First-principles data

We ran GGA-PBEsol on Al4Cd (#166) (+1% uniaxial strain along [11-20]) and found that its strain-induced change in total energy is 0.234 meV atom⁻¹ and its uniaxial stress (+ tensile, − compressive) is 0.312 GPa.

We ran GGA-PBE on Ga2Ni3La (#189) and found that its E_form is -0.52 eV/atom.